Simulation summary

r2SCAN predicts that Cu$_3$Ga$_4$PtSr$_2$ (P$\bar{4}$m2, no. 115) (remark: metallic, and in good metals electrons carry most of the heat) has a bulk/shear modulus ratio of 2.65, a longitudinal sound velocity v$_L$ of 3.89 km s⁻¹, a shear sound velocity of 1.95 km s⁻¹, an average speed of sound of 2.18 km s⁻¹, a Debye temp. of 244 K and a minimum lattice thermal conductivity of 0.61 W/(m·K).

r2SCAN predicts that NbNiRu (Amm2, no. 38) has a Nb 4d partial density of states at the Fermi level per eV per Nb atom of 0.70, a Ni 3d partial density of states at the Fermi level per eV per Ni atom of 0.74 and a Ru 4d partial density of states at the Fermi level per eV per Ru atom of 0.65.